DFT results

MnFe6Co (R-3m) by r²SCAN + spin-orbit coupling -> magnetocrystalline anisotropy coefficient -0.22 MJ/m³, magnetic anisotropy energy (MAE) -0.016 meV per magnetic atom
V4MoMn (P4/mmm) by r²SCAN + spin-orbit coupling -> magnetocrystalline anisotropy coefficient -0.039 MJ/m³, magnetic anisotropy energy (MAE) -0.0065 meV per magnetic atom
Sc2Ru3Zn (R-3m) by r²SCAN + spin-orbit coupling -> magnetocrystalline anisotropy coefficient 0.30 MJ/m³, magnetic anisotropy energy (MAE) 0.061 meV per magnetic atom
NbNi6Zn (P4/mmm) by r²SCAN + spin-orbit coupling -> magnetocrystalline anisotropy coefficient 0.062 MJ/m³, magnetic anisotropy energy (MAE) 0.036 meV per magnetic atom
Ni2Rh4Sn2B (I4/mmm) by r²SCAN + spin-orbit coupling -> magnetocrystalline anisotropy coefficient -0.27 MJ/m³, magnetic anisotropy energy (MAE) -0.10 meV per magnetic atom
Rb2GdScS4 (P-3m1) by r²SCAN + spin-orbit coupling -> magnetocrystalline anisotropy coefficient 0.0058 MJ/m³, magnetic anisotropy energy (MAE) 0.0075 meV per magnetic atom
Mn6AlSi (P4/mmm) by r²SCAN + spin-orbit coupling -> magnetocrystalline anisotropy coefficient 1.47 MJ/m³, μ₀H_K 11 T
K2MnBr4Cl2 (C2/m) by r²SCAN + spin-orbit coupling -> magnetocrystalline anisotropy coefficient 0.38 MJ/m³, magnetic anisotropy energy (MAE) 0.59 meV per magnetic atom
MnPd2 (Pnma) by r²SCAN + spin-orbit coupling -> magnetocrystalline anisotropy coefficient 0.32 MJ/m³, magnetic anisotropy energy (MAE) 0.090 meV per magnetic atom
Zr3VF15 (R-3c) by r²SCAN + spin-orbit coupling -> magnetocrystalline anisotropy coefficient -0.088 MJ/m³, magnetic anisotropy energy (MAE) -0.13 meV per magnetic atom
Ni4Ir3Zn (C2/m) by r²SCAN + spin-orbit coupling -> magnetocrystalline anisotropy coefficient 6.89 MJ/m³, magnetic anisotropy energy (MAE) 1.1 meV per magnetic atom, μ₀H_K 42 T, κ (magnetic hardness) 7.18, theoretical maximum energy product 33 kJ/m³
Fe2Rh6Pd (C2/m) by r²SCAN + spin-orbit coupling -> magnetocrystalline anisotropy coefficient 0.95 MJ/m³, magnetic anisotropy energy (MAE) 0.36 meV per magnetic atom
Fe2Ni6Ge (C2/m) by r²SCAN + spin-orbit coupling -> magnetocrystalline anisotropy coefficient 0.26 MJ/m³, magnetic anisotropy energy (MAE) 0.020 meV per magnetic atom, μ₀H_K 0.58 T, κ (magnetic hardness) 0.51, theoretical maximum energy product 248 kJ/m³
Mn4AlSnC2 (P-6m2) by r²SCAN + spin-orbit coupling -> magnetocrystalline anisotropy coefficient -0.13 MJ/m³, magnetic anisotropy energy (MAE) -0.021 meV per magnetic atom
YFeAl (Amm2) by r²SCAN + spin-orbit coupling -> magnetocrystalline anisotropy coefficient 0.010 MJ/m³, magnetic anisotropy energy (MAE) 0.0036 meV per magnetic atom
FeNiRhIr (Pmm2) by r²SCAN + spin-orbit coupling -> magnetocrystalline anisotropy coefficient 1.02 MJ/m³, magnetic anisotropy energy (MAE) 0.16 meV per magnetic atom
NbVPt6 (P4/mmm) by r²SCAN + spin-orbit coupling -> magnetocrystalline anisotropy coefficient -0.54 MJ/m³, magnetic anisotropy energy (MAE) -0.42 meV per magnetic atom
Co2Rh2Pt (C2/m) by r²SCAN + spin-orbit coupling -> magnetocrystalline anisotropy coefficient 7.00 MJ/m³, magnetic anisotropy energy (MAE) 1.4 meV per magnetic atom, μ₀H_K 16 T, κ (magnetic hardness) 2.74, theoretical maximum energy product 234 kJ/m³
Y4CoCu3 (Pmm2) by r²SCAN + spin-orbit coupling -> magnetocrystalline anisotropy coefficient 0.037 MJ/m³, magnetic anisotropy energy (MAE) 0.040 meV per magnetic atom
MoPt6Ga (P4/mmm) by r²SCAN + spin-orbit coupling -> magnetocrystalline anisotropy coefficient 0.061 MJ/m³, magnetic anisotropy energy (MAE) 0.046 meV per magnetic atom
Fe5Si2B (I4/mcm) by r²SCAN + spin-orbit coupling -> magnetocrystalline anisotropy coefficient 2.02 MJ/m³, magnetic anisotropy energy (MAE) 0.21 meV per magnetic atom
MoCrRuPt (Pmmm) by r²SCAN + spin-orbit coupling -> magnetocrystalline anisotropy coefficient 6.45 MJ/m³, magnetic anisotropy energy (MAE) 2.3 meV per magnetic atom, μ₀H_K 49 T, κ (magnetic hardness) 8.58, theoretical maximum energy product 22 kJ/m³
Cr3MnAl2 (P4mm) by r²SCAN + spin-orbit coupling -> magnetocrystalline anisotropy coefficient -0.099 MJ/m³, magnetic anisotropy energy (MAE) -0.013 meV per magnetic atom
Fe6CoRh5 (Immm) by r²SCAN + spin-orbit coupling -> magnetocrystalline anisotropy coefficient 0.017 MJ/m³, magnetic anisotropy energy (MAE) 0.0024 meV per magnetic atom
HfCoIn (Cmcm) by r²SCAN + spin-orbit coupling -> magnetocrystalline anisotropy coefficient 0.29 MJ/m³, magnetic anisotropy energy (MAE) 0.098 meV per magnetic atom
Ti12CuZn3 (P4/mmm) by r²SCAN + spin-orbit coupling -> magnetocrystalline anisotropy coefficient 0.0001 MJ/m³, magnetic anisotropy energy (MAE) 0.00 meV per magnetic atom
Hf6CrAl2 (P-62m) by r²SCAN + spin-orbit coupling -> magnetocrystalline anisotropy coefficient 1.14 MJ/m³, magnetic anisotropy energy (MAE) 1.3 meV per magnetic atom
V2Ni3Rh4 (C2/m) by r²SCAN + spin-orbit coupling -> magnetocrystalline anisotropy coefficient 0.14 MJ/m³, magnetic anisotropy energy (MAE) 0.020 meV per magnetic atom
Co4Ni (Immm) by r²SCAN + spin-orbit coupling -> magnetocrystalline anisotropy coefficient 0.018 MJ/m³, magnetic anisotropy energy (MAE) 0.0012 meV per magnetic atom; vs measured: Co0.8Ni0.2 (alloy, hcp, P63/mmc): magnetic anisotropy constant = 0.17 MJ/m³ (single crystal, K1 (Ku1), minor fcc phase present, torque magnetometry)
YFeNiP2 (I-4m2) by r²SCAN + spin-orbit coupling -> magnetocrystalline anisotropy coefficient 0.23 MJ/m³, magnetic anisotropy energy (MAE) 0.10 meV per magnetic atom, μ₀H_K 1.9 T, κ (magnetic hardness) 1.79, theoretical maximum energy product 18 kJ/m³
MgNi3 (R-3m) by r²SCAN + spin-orbit coupling -> magnetocrystalline anisotropy coefficient 0.47 MJ/m³, magnetic anisotropy energy (MAE) 0.049 meV per magnetic atom, μ₀H_K 4.3 T, κ (magnetic hardness) 2.77, theoretical maximum energy product 15 kJ/m³
Cs2MnS2 (Ibam) by r²SCAN + spin-orbit coupling -> magnetocrystalline anisotropy coefficient 0.0068 MJ/m³, magnetic anisotropy energy (MAE) 0.0068 meV per magnetic atom